Relaxed structures from a DFT study of Be on C's site next to Mg on C's site in C (Fd-3m)

They can include metastable forms, forms that only their symmetry keeps from distorting, and reference structures, such as a clean host or a free molecule. Many lattices were held, and may come from another functional. Learned potentials proposed many of the starting structures, and made any amorphous part.

A supercell with the defect (1 Be, 214 C and 1 Mg atoms, charge -1, net moment 1 μB), relaxed in HSE06:
216
Lattice="0 0 10.6793 0 -10.6793 0 10.6793 0 0" pbc="T T T"
C 0.442 -10.229 0.448
C 4.002 -10.239 0.441
C 7.561 -10.236 0.445
C 2.225 -8.459 0.448
C 5.785 -8.459 0.446
C 9.341 -8.458 0.449
C 7.562 -6.678 0.45
C 5.789 -4.899 0.45
C 7.56 -3.115 0.447
C 5.776 -1.34 0.439
C 9.337 -1.333 0.447
C 0.448 -6.695 0.467
C 4.008 -6.686 0.452
C 2.248 -4.933 0.486
C 9.327 -4.892 0.466
C 0.429 -3.111 0.468
C 4.006 -3.139 0.455
C 2.218 -1.328 0.452
C 3.116 -9.348 1.334
C 6.673 -9.347 1.334
C 10.231 -9.344 1.339
C 1.334 -7.579 1.349
C 4.897 -7.572 1.337
C 8.454 -7.566 1.338
C 6.675 -5.788 1.339
C 10.232 -5.789 1.344
C 1.339 -4.012 1.345
C 8.443 -4.007 1.346
C 3.112 -2.234 1.332
C 6.67 -2.226 1.333
C 4.891 -0.449 1.33
C 8.449 -0.444 1.335
C 3.114 -5.817 1.368
C 4.909 -4.005 1.352
C 10.215 -2.224 1.357
C 1.335 -0.429 1.35
C 2.224 -10.229 2.23
C 5.783 -10.237 2.222
C 9.342 -10.234 2.224
C 0.444 -8.46 2.231
C 4.007 -8.459 2.225
C 7.564 -8.456 2.226
C 2.229 -6.694 2.243
C 5.786 -6.677 2.226
C 9.343 -6.676 2.23
C 0.445 -4.897 2.231
C 4.009 -4.902 2.234
C 7.561 -4.896 2.231
C 2.225 -3.117 2.226
C 5.791 -3.119 2.232
C 9.333 -3.115 2.236
C 0.442 -1.332 2.23
C 4.002 -1.339 2.22
C 7.561 -1.335 2.223
C 1.335 -9.344 3.115
C 4.896 -9.347 3.112
C 8.454 -9.344 3.115
C 3.117 -7.575 3.12
C 6.676 -7.566 3.115
C 10.234 -7.566 3.117
C 1.337 -5.79 3.119
C 4.9 -5.788 3.118
C 8.454 -5.786 3.117
C 3.118 -4.007 3.116
C 6.677 -4.005 3.117
C 10.232 -4.005 3.118
C 1.335 -2.224 3.115
C 4.896 -2.226 3.112
C 8.448 -2.223 3.116
C 3.116 -0.445 3.111
C 6.673 -0.445 3.111
C 10.231 -0.441 3.115
C 0.444 -10.228 3.999
C 4.007 -10.234 3.999
C 7.564 -10.233 4.003
C 2.228 -8.459 4
C 5.786 -8.455 4.004
C 9.344 -8.453 4.005
C 0.446 -6.677 4.005
C 4.01 -6.679 4.004
C 7.565 -6.675 4.006
C 2.228 -4.896 4.004
C 5.792 -4.895 4.002
C 9.342 -4.894 4.005
C 0.444 -3.112 4.003
C 4.008 -3.114 4.001
C 7.562 -3.114 4
C 2.225 -1.331 4
C 5.785 -1.333 4
C 9.341 -1.33 4.001
C 3.117 -9.338 4.884
C 6.676 -9.344 4.893
C 10.234 -9.342 4.893
C 1.339 -7.574 4.885
C 4.899 -7.565 4.894
C 8.455 -7.564 4.895
C 3.124 -5.787 4.887
C 6.677 -5.785 4.895
C 10.233 -5.786 4.892
C 1.339 -4.001 4.889
C 4.908 -4.005 4.883
C 8.445 -4.001 4.886
C 3.117 -2.222 4.889
C 6.679 -2.222 4.887
C 10.232 -2.216 4.886
C 1.334 -0.431 4.88
C 4.897 -0.443 4.887
C 8.454 -0.442 4.893
C 2.229 -10.215 5.765
C 5.786 -10.233 5.781
C 9.343 -10.229 5.782
C 0.446 -8.454 5.782
C 4.01 -8.455 5.78
C 7.565 -8.453 5.784
C 2.234 -6.696 5.762
C 5.789 -6.674 5.785
C 9.345 -6.673 5.786
C 0.448 -4.892 5.766
C 4.025 -4.89 5.767
C 7.563 -4.893 5.784
C 2.227 -3.11 5.78
C 5.797 -3.111 5.771
C 9.323 -3.105 5.763
C 0.448 -1.312 5.764
C 4.009 -1.327 5.773
C 7.562 -1.33 5.781
C 1.366 -5.816 6.642
C 10.205 -3.973 6.643
C 1.33 -2.191 6.647
C 3.114 -0.412 6.642
C 1.337 -9.34 6.669
C 4.9 -9.341 6.671
C 8.454 -9.342 6.673
C 3.124 -7.571 6.672
C 6.677 -7.564 6.674
C 10.233 -7.567 6.673
C 4.902 -5.785 6.673
C 8.452 -5.785 6.674
C 3.143 -4.009 6.65
C 6.675 -4.002 6.673
C 4.915 -2.223 6.652
C 8.447 -2.216 6.672
C 6.675 -0.441 6.671
C 10.232 -0.435 6.67
C 2.324 -4.957 7.502
C 4.021 -3.09 7.542
C 0.389 -3.012 7.503
C 2.248 -1.294 7.526
C 0.445 -10.228 7.562
C 4.009 -10.225 7.557
C 7.561 -10.228 7.563
C 2.228 -8.455 7.563
C 5.791 -8.457 7.563
C 9.342 -8.454 7.565
C 0.448 -6.692 7.567
C 4.025 -6.691 7.569
C 7.563 -6.675 7.566
C 5.783 -4.891 7.567
C 9.327 -4.892 7.567
C 7.561 -3.111 7.564
C 5.789 -1.33 7.559
C 9.327 -1.313 7.567
Be 0.824 -4.511 7.947
C 3.196 -2.103 8.339
C 3.143 -5.808 8.449
C 10.213 -2.197 8.444
C 1.34 -0.435 8.446
C 3.118 -9.343 8.452
C 6.678 -9.342 8.454
C 10.232 -9.341 8.454
C 1.339 -7.569 8.458
C 4.908 -7.576 8.454
C 8.445 -7.573 8.458
C 6.675 -5.786 8.456
C 10.205 -5.816 8.486
C 4.889 -4 8.459
C 8.449 -4.001 8.458
C 6.671 -2.223 8.453
C 4.909 -0.427 8.454
C 8.443 -0.433 8.452
Mg 1.957 -3.422 9.035
C 2.225 -10.233 9.342
C 5.791 -10.227 9.34
C 9.333 -10.224 9.344
C 0.444 -8.456 9.347
C 4.008 -8.457 9.344
C 7.562 -8.458 9.345
C 2.227 -6.678 9.349
C 5.796 -6.688 9.348
C 7.561 -4.895 9.348
C 5.778 -3.115 9.344
C 9.343 -3.113 9.346
C 0.43 -1.312 9.348
C 4.007 -1.324 9.319
C 7.56 -1.332 9.344
C 9.323 -6.696 9.354
C 0.389 -4.956 9.447
C 4.02 -4.916 9.368
C 1.335 -9.344 10.235
C 4.896 -9.347 10.233
C 8.448 -9.343 10.236
C 3.117 -7.57 10.236
C 6.679 -7.572 10.237
C 10.232 -7.573 10.243
C 4.914 -5.806 10.236
C 8.447 -5.787 10.243
C 6.671 -4.005 10.236
C 4.88 -2.233 10.226
C 8.45 -2.224 10.234
C 3.112 -0.448 10.225
C 6.67 -0.446 10.233
C 10.215 -0.423 10.235
C 1.329 -5.812 10.268
C 10.212 -4.015 10.261
C 3.195 -4.119 10.357
C 1.217 -2.104 10.356
